Relaxed structures from a DFT study of N2 adsorbed on fluorinated bixbyite In2O3(111), with 3.4 bridging F per nm²

They can include metastable forms and reference structures, such as a clean host or a free molecule. Learned potentials proposed many of the starting structures, and made any amorphous part.

A slab (F12In48N2O66), relaxed in r2SCAN+rVV10 with the first 43 atoms held:
128
Lattice="14.3236 0 0 -7.1618 12.4046 0 0 0 26" pbc="T T F"
F 4.151 0.143 5.001
F 12.12 3.526 5
F 5.206 8.733 5
F -0.077 6.39 5.285
F 1.662 9.144 5.285
F -1.592 9.274 5.285
O 3.451 6.006 5.653
O -3.689 6.41 5.653
O 0.231 12.391 5.653
O 8.844 3.03 5.839
O 5.36 3.228 5.839
O 7.274 6.145 5.839
O 10.521 0.148 5.889
O 2.026 3.216 5.889
O 8.93 9.039 5.889
In -1.907 5.341 6.19
In 3.485 8.084 6.189
In -1.586 11.382 6.19
In 3.672 1.929 6.34
In 7.034 1.99 6.258
In 10.812 2.217 6.339
In 9.079 5.097 6.258
In 5.365 5.315 6.258
In 6.994 8.256 6.339
In -0.003 8.269 6.433
In 1.715 5.209 6.535
In -3.512 8.311 6.535
In 1.789 11.287 6.535
In 0.351 2.24 6.654
In -5.401 10.977 6.654
In 5.042 11.591 6.654
O 1.878 0.639 6.799
O 12.827 1.309 6.797
O 6.772 10.455 6.797
O -0.246 4.362 7.107
O 3.502 10.012 7.106
O -3.265 10.432 7.107
O 5.278 0.785 7.202
O 11.001 4.179 7.202
O 5.2 7.438 7.201
O -1.668 7.31 7.318
O 1.661 7.307 7.317
O -0.001 10.191 7.318
O 7.313 2.249 8.327
O 5.449 4.946 8.328
O 8.72 5.211 8.329
O 10.554 1.846 8.535
O 3.479 2.34 8.535
O 7.445 8.218 8.535
O 1.934 4.873 8.707
O -3.913 8.289 8.707
O 1.971 11.644 8.708
O 0.293 2.021 8.834
O -5.562 11.137 8.834
O 5.258 11.649 8.834
In 2.06 0.867 9.154
In 5.419 1.288 9.207
In 12.538 1.351 9.153
In 10.496 4.053 9.209
In 5.564 7.064 9.207
In 6.878 10.184 9.152
In 0.001 4.138 9.312
In -3.583 10.332 9.311
In 3.571 10.334 9.316
In 7.16 4.135 9.367
In 8.757 1.206 9.462
In 3.824 4.215 9.463
In 1.784 6.922 9.472
In 8.897 6.983 9.464
In -2.062 7.398 9.47
In 0.275 10.489 9.474
O -0.296 6.25 9.788
O 1.896 9.022 9.793
O -1.607 9.534 9.783
O -1.926 3.396 9.931
O 5.18 9.039 9.928
O -3.261 12.372 9.931
O 6.877 0.052 10.121
O 10.843 5.935 10.127
O 3.762 6.418 10.122
O 5.599 3.043 10.379
O 8.887 3.328 10.379
O 6.995 6.034 10.38
O 1.663 0.964 11.298
O 12.653 0.958 11.296
O 7.162 10.477 11.297
O 9.127 0.846 11.463
O 0.255 3.929 11.516
O 3.331 4.074 11.464
O 9.026 7.48 11.465
O -3.888 10.216 11.516
O 3.624 10.655 11.526
O 1.49 6.967 11.827
O -1.87 7.631 11.828
O 0.376 10.222 11.802
In -0.351 6.032 11.972
In 2.104 9.08 11.992
In -1.762 9.695 11.966
In -1.705 3.06 12.098
In 5.364 9.391 12.094
In -3.662 12.35 12.099
In 7.159 12.403 12.163
In 7.331 0.013 12.311
In 3.507 6.043 12.316
In 10.647 6.348 12.322
In 10.843 0.183 12.44
In 1.898 2.921 12.443
In 8.742 9.297 12.443
In 8.962 2.957 12.459
In 5.241 3.162 12.459
In 7.281 6.281 12.46
O -2.021 5.056 12.749
O 3.804 8.115 12.739
O -1.775 11.626 12.752
O 7.056 2.114 12.873
O 8.964 5.053 12.875
O 5.468 5.231 12.875
O 3.668 1.84 13.008
O 10.893 2.257 13.007
O 6.924 8.304 13.011
F 0.057 1.884 13.326
F -5.561 11.41 13.326
F 5.498 11.518 13.33
F 2.18 4.749 13.642
F -4.138 8.14 13.642
F 1.955 11.925 13.648
N 1.49 9.154 14.625
N 1.418 9.295 15.705

A slab (F12In48N2O66), relaxed in r2SCAN+rVV10 with the first 43 atoms held:
128
Lattice="14.3236 0 0 -7.1618 12.4046 0 0 0 26" pbc="T T F"
F 4.151 0.143 5.001
F 12.12 3.526 5
F 5.206 8.733 5
F -0.077 6.39 5.285
F 1.662 9.144 5.285
F -1.592 9.274 5.285
O 3.451 6.006 5.653
O -3.689 6.41 5.653
O 0.231 12.391 5.653
O 8.844 3.03 5.839
O 5.36 3.228 5.839
O 7.274 6.145 5.839
O 10.521 0.148 5.889
O 2.026 3.216 5.889
O 8.93 9.039 5.889
In -1.907 5.341 6.19
In 3.485 8.084 6.189
In -1.586 11.382 6.19
In 3.672 1.929 6.34
In 7.034 1.99 6.258
In 10.812 2.217 6.339
In 9.079 5.097 6.258
In 5.365 5.315 6.258
In 6.994 8.256 6.339
In -0.003 8.269 6.433
In 1.715 5.209 6.535
In -3.512 8.311 6.535
In 1.789 11.287 6.535
In 0.351 2.24 6.654
In -5.401 10.977 6.654
In 5.042 11.591 6.654
O 1.878 0.639 6.799
O 12.827 1.309 6.797
O 6.772 10.455 6.797
O -0.246 4.362 7.107
O 3.502 10.012 7.106
O -3.265 10.432 7.107
O 5.278 0.785 7.202
O 11.001 4.179 7.202
O 5.2 7.438 7.201
O -1.668 7.31 7.318
O 1.661 7.307 7.317
O -0.001 10.191 7.318
O 7.312 2.244 8.329
O 5.449 4.944 8.327
O 8.717 5.209 8.328
O 10.553 1.845 8.535
O 3.48 2.338 8.535
O 7.445 8.218 8.535
O 1.933 4.872 8.708
O -3.912 8.29 8.707
O 1.97 11.645 8.707
O 0.293 2.023 8.835
O -5.562 11.137 8.834
O 5.261 11.65 8.834
In 2.059 0.867 9.153
In 5.42 1.285 9.209
In 12.539 1.352 9.152
In 10.494 4.051 9.208
In 5.565 7.064 9.207
In 6.879 10.184 9.153
In -0.001 4.142 9.317
In -3.582 10.331 9.312
In 3.574 10.337 9.31
In 7.159 4.133 9.367
In 8.758 1.204 9.464
In 3.824 4.215 9.462
In 1.78 6.919 9.474
In 8.897 6.982 9.463
In -2.063 7.395 9.473
In 0.273 10.488 9.47
O -0.3 6.249 9.793
O 1.894 9.026 9.783
O -1.605 9.533 9.788
O -1.927 3.395 9.929
O 5.18 9.039 9.931
O -3.261 12.371 9.931
O 6.877 0.044 10.127
O 10.836 5.934 10.123
O 3.764 6.42 10.121
O 5.597 3.041 10.379
O 8.886 3.327 10.38
O 6.994 6.032 10.379
O 1.662 0.964 11.296
O 12.651 0.96 11.297
O 7.162 10.479 11.297
O 9.123 0.845 11.465
O 0.25 3.935 11.527
O 3.327 4.074 11.463
O 9.021 7.48 11.464
O -3.89 10.215 11.516
O 3.626 10.66 11.515
O 1.498 6.964 11.803
O -1.877 7.627 11.828
O 0.379 10.205 11.828
In -0.354 6.039 11.992
In 2.112 9.079 11.966
In -1.766 9.689 11.972
In -1.714 3.06 12.095
In 5.361 9.398 12.099
In -3.663 12.348 12.098
In 14.32 -0.001 12.163
In 7.332 0.007 12.321
In 3.504 6.046 12.311
In 10.638 6.342 12.317
In 10.839 0.181 12.443
In 1.895 2.919 12.44
In 8.739 9.297 12.443
In 8.957 2.955 12.461
In 5.238 3.162 12.459
In 7.276 6.282 12.459
O -2.04 5.049 12.739
O -1.776 11.623 12.749
O 3.791 8.126 12.752
O 7.052 2.112 12.875
O 8.954 5.051 12.875
O 5.461 5.233 12.873
O 3.666 1.839 13.007
O 10.888 2.253 13.011
O 6.917 8.304 13.008
F 0.06 1.881 13.329
F -5.563 11.41 13.326
F 5.496 11.512 13.326
F 2.185 4.746 13.648
F -4.143 8.139 13.642
F 1.953 11.915 13.642
N -0.008 6.503 14.638
N 0.109 6.445 15.722
